Task: estimate the r2SCAN result for a film of RhSi on Si(100), with P segregation.
Answer: interfacial energy 1.21 J m⁻²

Q: What does r2SCAN with HSE06 band edges give for a film of Ho on BP(110) (remark: this method failed a lab check: a barrier's change between two contacts on one III–V crystal; this method failed a lab check: a barrier's change between two nitrides or other such compounds on Si or Ge; 4f levels left out)?
A: The Schottky barrier to the conduction band is 1.28 eV and the Schottky barrier to the valence band is 0.66 eV.